First-principles data

With ωB97M-V without VV10//ωB97X-D3(BJ), we obtain for gaseous SiH2(nPr) (name: dihydrido(propyl)silicon) (remark: not checked against measurements) a mean static electronic polarizability volume α′ of 10.8 Å³.